Computed values

Q: What does PBEsol on HSE06 geometries give for Pd_Al in α-Al2O3 (charge -1, spin 1, about C3 symmetry, nucleus: Al with 6 O at 1.89 to 1.95 Å, 2.68 Å from the atom with the most spin)?
A: The ²⁷Al quadrupolar coupling constant is 2.00 MHz and the Voronoi spin population of the atom is -0.003 electrons.

Q: What does PBEsol give for H diffusion along the Σ9 (114)[1-10] symmetric tilt grain boundary in bcc W (remark: the same calculation in r2SCAN missed its lab check)?
A: The energy of substitutional H relative to the lowest-energy H configuration there is 1.94 eV and the relative energy of interstitial H, referenced to the most stable H state there is 0.00 eV.